Simulation summary

* α-aluminium oxide, Os dopant on an Al site, charge +1, spin 1, about C1 symmetry, nucleus: Os with 6 O at 1.94 to 2.02 Å, part of the defect and with the most spin: HSE (remark: transition-metal guests' couplings missed their lab check; not fully relaxed; much of the isotropic part may be the PAW potential's error; the PAW potential made test molecules' isotropic parts too large; the orbital term is left out, and may be large; the isotropic part lacks core polarization; in a test radical the isotropic part was over 25% off the all-electron value) isotropic ¹⁸⁹Os hyperfine coupling a -333 MHz